{"compound": "ordered Hf0.5Zr0.5O2", "space_group": "No. 7", "system": "Sc(Hf)–Sc(Hf) complex, ferroelectric orthorhombic phase with alternating (001) planes of Hf and Zr, q = 0", "method": "DFT-r2SCAN", "remark": "such values missed their lab check", "initial-state O 1s core-level binding-energy shift relative to the perfect crystal (single atom 3.0 Å from the defect center, lower value of the 2 inequivalent sites at that distance) [eV]": -0.13, "initial-state O 1s core-level binding energy shift relative to the pristine crystal for an atom 3.0 Å from the defect center (higher value of 2 inequivalent site types at that distance) [eV]": -0.02, "O 1s E_B(defective) − E_B(pristine) in the initial-state picture for an atom 3.1 Å from the defect centre [eV]": -0.03, "O 1s E_B(defective) − E_B(pristine) in the initial-state picture for an atom 3.7 Å from the defect centre [eV]": 0.17, "O 1s E_B(defective) − E_B(pristine) in the initial-state picture for an atom 3.8 Å from the defect centre [eV]": -0.08, "initial-state O 1s core-level binding-energy shift relative to the perfect crystal (single atom 4.0 Å from the defect center, lower value of the 2 inequivalent sites at that distance) [eV]": -0.21}
{"compound": "monoclinic HfO2", "space_group": "P21/c", "system": "Ta on Hf's site next to Y on Hf's site, charge 0", "method": "DFT-r2SCAN", "remark": "such values missed their lab check", "O 1s E_B(defective) − E_B(pristine) in the initial-state picture for an atom 4.2 Å from the defect centre [eV]": -0.17}